At the r2SCAN-D4//ωB97X-D3(BJ) level, the gas-phase dissociative ionization e⁻ + Cr(CO)4(PMe3) → Cr(CO)4 + PMe3⁺ + 2 e⁻ (remark: not checked against measurements) shows a thermochemical threshold energy at 0 K of 9.55 eV.

According to r2SCAN+rVV10, a surface Pd atom (bonded to 9 Pd, and to N and Si of the adsorbate; 0.1 Å above the adsorbate-free surface's top heavy atom) beside reacted SiH(NMe2)3 (split into C6H18N3Si (on Pd) and H (on Pd)) on bare Pd(111) slab (surface concentration Γ = 0.95 nm⁻²) (remark: other products may be lower) has a shortest bond length Pd-Pd of 2.73 Å, a longest bond length Pd-Pd of 2.86 Å, a bond length Pd-N (to the adsorbate) of 2.20 Å and a bond length Pd-Si (to the adsorbate) of 2.61 Å.

According to HSE06, a complex of Si-site As and O-site C in α-quartz SiO2 (P3_221, No. 154) (spin state with total moment 1 μB for defect charge 0 and 0 μB for defect charge -1) (remark: it has rearranged away from the named sites) has a transition level above valence band (0/-1) of 5.26 eV and a transition level below conduction band (0/-1) of 2.57 eV.

According to r2SCAN+rVV10//rev-vdW-DF2, the I-loss step SiBr2I* → SiBr2* + I* on the ScSi(010) slab (Sc/Si-terminated, bulk cell edges c < a < b) (remark: not checked against measurements) has a reaction energy (each species adsorbed separately) of -1.40 eV.

At the RPBE//rev-vdW-DF2 level, the reaction O2* → 2 O* on Ru(10-15) precovered with 2.2 tmm per nm² (1.35 nm² cell, tmm: trimethylenemethane) (remark: the layer rearranges into a lower form than its reference; an adsorbed state may be short-lived; it may split as it lands; counts from the reactant's rearranged layer; the search may have missed a lower arrangement of the layer; no saddle was found on the path) shows an energy of the proposed path's top above the adsorbed reactant of 0.00 eV.

At the CCSD(T)//ωB97X-D3(BJ) level, the gas-phase dipolar dissociation e⁻ + SnF4(C2H4) → SnF4⁻ + C2H4⁺ + e⁻ (remark: not checked against measurements) shows a thermochemical threshold energy at 0 K of 8.44 eV.

According to r2SCAN+rVV10, GaN:Li,Si (12.5 and 25 cat%, respectively), layered hexagonal structure with the layers fixed flat (unstressed, disorder represented by a single Ga30Si12Li6N48 quasirandom cell) has an effective coordination number of Ga of 3.9, a mean bond length of Ga of 1.950 Å, an effective coordination number of Li of 4.2, a mean bond length of Li of 2.063 Å, an effective coordination number of Si of 4.0 and a mean bond length of Si of 1.792 Å.

According to r2SCAN ΔSCF on HSE06 geometries, an In atom (bonded to 4 O at 2.02 to 2.15 Å; 2.9 Å from the defect's centre; 2.5 Å into the amorphous InGa3Zn2O8 from the interface) at an O vacancy with added N (charge +4; spin moment 1 μB; at the interface) in a stack of bilayer of a-HfO2 on top of a-InGa3Zn2O8 (remark: atoms' shifts narrowly missed their lab check; one small model of the interface; the mean of any spin-split line; includes a wider rearrangement of the stack; atoms move off their sites) has a core-level In 3d binding-energy shift (relative to the same atom without the defect) of 0.65 eV.

According to r²SCAN, an O atom (bonded to 3 In; 3.44 Å from the defect) at an O vacancy (charge 0; the missing O was bonded to 4 In; nearest metals In at 1.8 Å, In at 2.0 Å, In at 2.4 Å, In at 2.7 Å and In at 3.9 Å) in amorphous In-Ga-Zn oxide (In:Ga:Zn = 10:1:1) (remark: such values missed their lab check; a learned potential made the glass) has a quadrupole coupling C_Q of ¹⁷O of 3.84 MHz and a field-gradient asymmetry η of 0.37.

At the r2SCAN with a full core hole level, an O atom (neighbours In at 2.03 Å (which has 5 O), In at 2.09 Å (6 O), In at 2.12 Å (5 O)) in amorphous In-Ga oxide (In:Ga = 1:1) (defect-free, quenched sample 5, 1 eV broadening, energy scale calibrated to ZnO's measured peak) (remark: such values missed their lab check; a learned potential made the glass) shows an onset of the O K-edge absorption (where the cross-section reaches 0.25 Mb) of 531.37 eV, a centroid of the O K-edge absorption (over 528 to 548 eV) of 538.50 eV, a peak energy of the O K-edge absorption (1st of 5 peaks) of 532.8 eV, a peak energy of the O K-edge absorption (2nd of 5 peaks) of 537.1 eV, a peak energy of the O K-edge absorption (3rd of 5 peaks) of 540.8 eV and a peak energy of the O K-edge absorption (4th of 5 peaks) of 542.9 eV.

According to HSE06 on r2SCAN geometries, a Zn atom (bonded to 4 O; to 5 O without the defect; 2.43 Å from the defect) at interstitial H (charge -1; as a hydroxyl; nearest metals Zn at 2.4 Å, Zn at 2.5 Å, Ga at 2.5 Å, In at 2.8 Å and Ga at 3.0 Å) in non-crystalline In–Ga–Zn oxide with [In]:[Ga]:[Zn] = 2:1:3 (remark: such values missed their lab check; a learned potential made the glass; metals trap two of the electrons, and in HSE06 such forms are almost never as stable as charge +1; includes a lasting rearrangement of the glass) has a quadrupole coupling C_Q of ⁶⁷Zn of -14.1 MHz.

According to RPBE, diffusion of H along the fcc Ag Σ5 (210)[001] symmetric tilt GB (remark: the same calculation in r2SCAN missed its lab check) has a segregation energy from its most stable site in bulk Ag (negative if bound) of -0.16 eV.

At the RPBE level, diffusion of H along the fcc Ir Σ5 (210)[001] symmetric tilt GB (remark: the same calculation in r2SCAN missed its lab check) shows an activation energy including any defect formation (along [001]) of 0.45 eV, an activation energy including any defect formation (along [1-20]) of 0.47 eV, an activation energy in the easiest direction minus the bulk's of 0.14 eV and an activation energy in the easiest direction minus the bulk's, plus the segregation energy of -0.68 eV.

At the RPBE//r2SCAN+rVV10 level, the reaction O(surface) + H2S(g) → S(surface) + H2O(g) on originally bare m-WO3(001) slab with 2.8 S atoms/nm² substituted on O sites (in-plane supercell area: 1.08 nm2) (remark: not checked against measurements) shows a mean reaction energy (from zero up to this coverage) of 0.20 eV and a mean reaction energy (from 1.8 per nm² up to this coverage) of 0.20 eV.

At the HSE06-D3(BJ)//r2SCAN+rVV10 level, the ligand transfer F* + CH3COCl → Cl* + CH3COF, which hands Cl to a top Zn atom (originally bonded to 4 F and 1 O) on fluorinated w-ZnO(10-10) (11.9 F/nm²) (in-plane supercell area: 1.34 nm2) (remark: not checked against measurements; other bonds change too; the surface is metastable, as it has a lower form) shows an adsorption energy before reaction (negative if bound) of -0.80 eV.

At the r2SCAN on r2SCAN+rVV10 geometries level, a Si atom (in F2Si; bonded to 2 F, and to Cl and Si of the surface) of reacted SiF2 (turned into ClF2Si (with Cl from the slab, on Si)) on Si(100)-(2×1), with one Cl on each dimer atom (coverage 0.85 per nm²) (remark: other products may be lower) shows a Bader charge of Si (ground state) of 2.21 e, a Bader charge of Si (with the core hole, counting its charge) of 1.93 e and an adsorbate's gain of Bader electrons with the core hole (which overstates the charge transfer) of 1.06.